Crystal & Space group & System & Functional & Remark & Result \\
\hline
InAs (space group F-43m) doped with Ge to 1.1×10²¹ cm⁻³ (6.25% substitution of As) & - & periodic impurity array (q = 0), undoped r2SCAN+rVV10 latt. params., w/o SOC & HSE06 on r2SCAN geometries & not checked against measurements & Fermi level below the valence band edge (undoped host with as many holes in rigid bands) 0.295 eV; density of states at the Fermi level (undoped host with as many holes in rigid bands) 6e+21 per eV per cm³ \\
isolated neutral V–Zn diatomic system & - & lowest unrestricted SCF solution located & scalar-relativistic r2SCAN & - & expectation value of S² (0.25 Å apart) 3.76; expectation value of S² (0.3 Å apart) 3.76; expectation value of S² (0.35 Å apart) 3.76; expectation value of S² (0.4 Å apart) 3.76; expectation value of S² (0.45 Å apart) 0.75; expectation value of S² (0.5 Å apart) 3.77 \\
Cu (copper) & #225 & Mo_Cu-O_i pair, supercell with 108 lattice sites & DFT-r2SCAN & not checked against measurements; only an order of magnitude, with no vibrational entropy & log10 of the equilibrium pairing constant (the pairs' concentration over the product of the lone atoms', all per host atom, in dilute solution at 100 °C) 10.1; log10 of the equilibrium pairing constant (the pairs' concentration over the product of the lone atoms', all per host atom, in dilute solution at 400 °C) 5.9 \\
AlH₂(acac) adsorbate on Ir(111) & - & acac: acetylacetonate & optB88-vdW//rev-vdW-DF2 & the same calculation in rev-vdW-DF2 missed its lab check on binding energies; a bond is so stretched that an adsorbate may be little more than its pieces & harmonic free energy of adsorption at 10 Pa (200 °C) -2.31 eV; harmonic free energy of adsorption at 10 Pa (300 °C) -2.03 eV; harmonic free energy of adsorption at 10 Pa (400 °C) -1.76 eV \\